First-principles data

Task: estimate the perturbation theory (r2SCAN) result for AuAlGeTe4 in I-4 (temperature: 600, bands: hse06, carriers: holes, doping: 19).
Answer: ion-clamped dielectric constant passed to AMSET 11.9